Simulation summary

Crystal; Space group; Case; Theory; Result
Ba6Mg2In; Fmmm, No. 69; -; DFT-HSE06; electronic DOS in a window of about ±0.4 eV centered on the Fermi energy 0.870 states/eV per atom
BaAuGe; P2_13, No. 198; substitutional indium impurity at the gold site (In(Au)), 1 in 8; BLYP; electronic DOS in a window of about ±0.4 eV centered on the Fermi energy 0.479 states/eV per atom
TaS2; R-3m, No. 166; -; TM; electronic DOS in a window of about ±0.4 eV centered on the Fermi energy 0.448 states/eV per atom
Fe2Al3Si; Fd-3m, No. 227; substitutional cobalt impurity at the silicon site (Co(Si)), 1 in 4; PBEsol+SOC; "electronic DOS in a window of about ±0.4 eV centered on the Fermi energy 0.782 states/eV per atom; net magnetic moment of the simulation cell (spin only) 3.06 μB; maximum site-projected spin moment 1.185 μB; maximum on-site orbital magnetic moment (absolute value) 0.111 μB"